First-principles data

At the r2SCAN+rVV10 level, a lone Mo adatom on Cu(100) with Mo substituting for one in four surface-layer atoms (remark: this method missed its lab check on metal adatoms; the added element's arrangement is assumed) shows an adsorption energy from the free atom (negative if bound) of -4.228 eV.

According to RPBE, an isolated Ru adatom on W(110) under 3% biaxial compressive strain (remark: the same calculation in r2SCAN+rVV10 missed its lab check on metal adatoms) has an adsorption energy from the free atom (negative if bound) of -6.128 eV.